First-principles data

* amorphous In-Ga-Zn-O (In:Ga:Zn = 1:4:1), Ga atom (bonded to 5 O; to 6 O without the defect; 2.36 Å from the defect) at an O vacancy (charge 0; the missing O was bonded to 1 In, 1 Ga and 2 Zn; nearest metals Zn at 1.7 Å, In at 1.7 Å, Zn at 1.8 Å, Ga at 2.4 Å and Ga at 3.6 Å): r²SCAN (remark: such values missed their lab check; a learned potential made the glass) quadrupole interaction constant C_Q of the ⁷¹Ga nucleus -13.1 MHz, electric field gradient asymmetry parameter 0.60
* amorphous Ga2O3, Ga atom (bonded to 4 O; 2.49 Å from the defect) at an O vacancy (charge +2; the missing O was bonded to 3 Ga; nearest metals Ga at 1.8 Å, Ga at 2.5 Å, Ga at 2.5 Å, Ga at 2.5 Å and Ga at 3.1 Å): LAK on r2SCAN geometries (remark: such values missed their lab check; a learned potential made the glass; includes a lasting rearrangement of the glass) quadrupole interaction constant C_Q of the ⁷¹Ga nucleus -13.7 MHz